{"formula": "Cr3N", "sg": "P6322", "case": "-4.5% biaxial strain in the (0001) plane", "xc": "DFT (r2SCAN)", "density of states within about 0.2 eV of the Fermi level [states/eV per atom]": 0.844, "energy relative to the unstrained cell [meV/atom]": 68.38, "mean in-plane stress, positive in tension [GPa]": -25.82}
{"formula": "BeCdHgZnS4", "sg": "#6", "xc": "DFT-PBEsol", "remark": "doubtful", "static dielectric constant": 11.8}
{"formula": "AgInSn2", "sg": "#123", "case": "+6.75% [100]/[001] shear strain", "xc": "hybrid DFT (HSE06)", "density of states within about 0.2 eV of the Fermi level [states/eV per atom]": 0.332, "mean Fermi velocity [10⁵ m/s]": 10.13, "shear stress [GPa]": 0.663}
{"formula": "Ge2Se3", "sg": "#148", "xc": "mBEEF", "remark": "doubtful: it includes the strain energy of another functional's geometry", "formation energy [eV per atom]": 0.03}